Calculated properties

When the reaction cyclo[CH2CH2CH2CHCHCH]* → chd* + H* on Ir(211) (chd: 1,3-cyclohexadiene) is calculated with harmonic transition-state theory on r2SCAN+rVV10//rev-vdW-DF2 (remark: the same calculation in rev-vdW-DF2 missed its lab check on barriers), the lg(k_fwd/s⁻¹) at 200 °C is 10.1, the lg(k_fwd/s⁻¹) at 300 °C is 10.6, the lg(k_fwd/s⁻¹) at 400 °C is 10.9 and the log10 of the reverse rate coefficient in s⁻¹ per surface site at 300 °C, for unit coverages of the reacting species is 3.6. We ran harmonic transition-state theory on RPBE//rev-vdW-DF2 on the reaction HCOOH* → HCO* + OH* on Ru(10-15) and found that its lg(k_fwd/s⁻¹) at 200 °C is 9.1, its lg(k_fwd/s⁻¹) at 300 °C is 9.9, its lg(k_fwd/s⁻¹) at 400 °C is 10.4, its log10 of the reverse rate coefficient in s⁻¹ per surface site at 300 °C, for unit coverages of the reacting species is 2.5 and its base-10 logarithm of the reactive sticking coefficient at 300 °C is -3.0. When the reaction CH3C(CH2)(CH3)N* → CH3C(CH3)N* + CH2* on Mo(110) is calculated with harmonic transition-state theory on optB88-vdW//rev-vdW-DF2 (remark: the same calculation in rev-vdW-DF2 missed its lab check on barriers), the lg(k_fwd/s⁻¹) at 200 °C is 8.0, the lg(k_fwd/s⁻¹) at 300 °C is 9.0, the lg(k_fwd/s⁻¹) at 400 °C is 9.7 and the log10 of the reverse rate coefficient in s⁻¹ per surface site at 300 °C, for unit coverages of the reacting species is 4.8. We ran harmonic transition-state theory on rev-vdW-DF2 on the reaction CCCHCHCC* → CHCHCC* + C2* on Si/Ti-terminated C54-TiSi2(131) (axes a < b < c) (remark: this method missed its lab check on barriers; the saddle has no imaginary mode on a rigid slab; a much lower path may exist; the saddle is mainly another motion than the bond's breaking) and found that its lg(k_fwd/s⁻¹) at 200 °C is -4.9, its lg(k_fwd/s⁻¹) at 300 °C is -1.7, its lg(k_fwd/s⁻¹) at 400 °C is 0.5 and its log10 of the reverse rate coefficient in s⁻¹ per surface site at 300 °C, for unit coverages of the reacting species is -1.1. When the reaction CH2C(O)CCHCHC* → CHC(O)CCHCHC* + H* on Rh(211) is calculated with harmonic transition-state theory on optB88-vdW//rev-vdW-DF2 (remark: the same calculation in rev-vdW-DF2 missed its lab check on barriers), the lg(k_fwd/s⁻¹) at 200 °C is 4.4, the lg(k_fwd/s⁻¹) at 300 °C is 6.0, the lg(k_fwd/s⁻¹) at 400 °C is 7.0 and the log10 of the reverse rate coefficient in s⁻¹ per surface site at 300 °C, for unit coverages of the reacting species is 5.8. We ran harmonic transition-state theory on r2SCAN+rVV10//rev-vdW-DF2 on the decomposition of CHCCH* into CHCC* and H* over the Mo/Si-terminated (110) facet of MoSi2 in its tetragonal phase (remark: the same calculation in rev-vdW-DF2 missed its lab check on barriers; a much lower path may exist) and found that its lg(k_fwd/s⁻¹) at 200 °C is -2.0, its lg(k_fwd/s⁻¹) at 300 °C is 0.9, its lg(k_fwd/s⁻¹) at 400 °C is 3.0 and its log10 of the reverse rate coefficient in s⁻¹ per surface site at 300 °C, for unit coverages of the reacting species is 6.1. When the reaction Al(acac)* → Al* + acac* on Al/Ir-terminated IrAl(110) (acac: acetylacetonate) is calculated with harmonic transition-state theory on rev-vdW-DF2 (remark: this method missed its lab check on barriers), the lg(k_fwd/s⁻¹) at 200 °C is -13.2, the lg(k_fwd/s⁻¹) at 300 °C is -8.7, the lg(k_fwd/s⁻¹) at 400 °C is -5.6 and the log10 of the reverse rate coefficient in s⁻¹ per surface site at 300 °C, for unit coverages of the reacting species is 5.1. When the surface reaction CoH(ads) + H(ads) → Co(ads) + H2(ads) on Co(0001) is calculated with harmonic transition-state theory on optB88-vdW//rev-vdW-DF2 (remark: the same calculation in rev-vdW-DF2 missed its lab check on barriers; probably too high; only an estimate, as no saddle converged), the log10(kf/s⁻¹) at 200 °C, per site at unit coverages is 4.9, the log10(kf/s⁻¹) at 300 °C, per site at unit coverages is 6.6, the log10(kf/s⁻¹) at 400 °C, per site at unit coverages is 7.8 and the log10 of the reverse rate coefficient in s⁻¹ per surface site at 300 °C, for unit coverages of the reacting species is 10.3. We ran harmonic transition-state theory on optB88-vdW//rev-vdW-DF2 on loss of one Cl atom from adsorbed TaCl4 to the surface, forming TaCl3* and Cl*, on Si-terminated TaSi2(10-12) (remark: the same calculation in rev-vdW-DF2 missed its lab check on barriers) and found that its lg(k_fwd/s⁻¹) at 200 °C is 12.5, its lg(k_fwd/s⁻¹) at 300 °C is 12.5 and its lg(k_fwd/s⁻¹) at 400 °C is 12.5. We ran harmonic transition-state theory on rev-vdW-DF2 on the dissociation of adsorbed CH3N into adsorbed CH3 and N on the Al/Ni-terminated NiAl(110) surface (remark: this method missed its lab check on barriers) and found that its lg(k_fwd/s⁻¹) at 200 °C is -6.4, its lg(k_fwd/s⁻¹) at 300 °C is -2.9, its lg(k_fwd/s⁻¹) at 400 °C is -0.4 and its log10 of the reverse rate coefficient in s⁻¹ per surface site at 300 °C, for unit coverages of the reacting species is 1.8. When loss of one I atom from adsorbed Al(CH3)I2 to the surface, forming Al(CH3)I* and I*, on Al-terminated Al3Ti(110) is calculated with harmonic transition-state theory on RPBE//rev-vdW-DF2, the lg(k_fwd/s⁻¹) at 200 °C is 11.9, the lg(k_fwd/s⁻¹) at 300 °C is 12.0, the lg(k_fwd/s⁻¹) at 400 °C is 12.0, the log10 of the reverse rate coefficient in s⁻¹ per surface site at 300 °C, for unit coverages of the reacting species is 11.3 and the base-10 logarithm of the reactive sticking coefficient at 300 °C is 0.0. When the reaction Ta((CH3)3CN)(N(CH3)2)3* → Ta((CH3)3CN)(N(CH3)2)2* + N(CH3)2* on N-terminated ε-TaN(10-11) is calculated with harmonic transition-state theory on rev-vdW-DF2 (remark: this method missed its lab check on barriers), the lg(k_fwd/s⁻¹) at 200 °C is 13.0, the lg(k_fwd/s⁻¹) at 300 °C is 13.0, the lg(k_fwd/s⁻¹) at 400 °C is 13.0, the log10 of the reverse rate coefficient in s⁻¹ per surface site at 300 °C, for unit coverages of the reacting species is -6.2 and the base-10 logarithm of the reactive sticking coefficient at 300 °C is 0.0. When the dissociation of adsorbed AlBrCl into adsorbed AlCl and Br on the Al/Sc-terminated Al3Sc(111) surface is calculated with harmonic transition-state theory on optB88-vdW//rev-vdW-DF2 (remark: the same calculation in rev-vdW-DF2 missed its lab check on barriers), the lg(k_fwd/s⁻¹) at 200 °C is 11.3, the lg(k_fwd/s⁻¹) at 300 °C is 11.5, the lg(k_fwd/s⁻¹) at 400 °C is 11.7 and the log10 of the reverse rate coefficient in s⁻¹ per surface site at 300 °C, for unit coverages of the reacting species is 10.3. We ran harmonic transition-state theory on optB88-vdW//rev-vdW-DF2 on WO2F(ads) → WO2(ads) + F(ads) on Si-terminated tetragonal WSi2(112) (remark: the same calculation in rev-vdW-DF2 missed its lab check on barriers) and found that its lg(k_fwd/s⁻¹) at 200 °C is 8.1, its lg(k_fwd/s⁻¹) at 300 °C is 8.8 and its lg(k_fwd/s⁻¹) at 400 °C is 9.3. When the decomposition of surface-bound CH3NHCHC to surface-bound CH2NHCHC and hydrogen adatom on Ni(111) is calculated with harmonic transition-state theory on optB88-vdW//rev-vdW-DF2 (remark: the same calculation in rev-vdW-DF2 missed its lab check on barriers), the lg(k_fwd/s⁻¹) at 200 °C is 6.2, the lg(k_fwd/s⁻¹) at 300 °C is 7.4, the lg(k_fwd/s⁻¹) at 400 °C is 8.4 and the log10 of the reverse rate coefficient in s⁻¹ per surface site at 300 °C, for unit coverages of the reacting species is 7.7. When *CH3NCH → *CH2NCH + *H on theta-CuAl2(001) (Al-terminated) is calculated with harmonic transition-state theory on optB88-vdW//rev-vdW-DF2 (remark: the same calculation in rev-vdW-DF2 missed its lab check on barriers), the lg(k_fwd/s⁻¹) at 200 °C is 4.4, the lg(k_fwd/s⁻¹) at 300 °C is 5.8, the lg(k_fwd/s⁻¹) at 400 °C is 6.7 and the log10 of the reverse rate coefficient in s⁻¹ per surface site at 300 °C, for unit coverages of the reacting species is 8.2.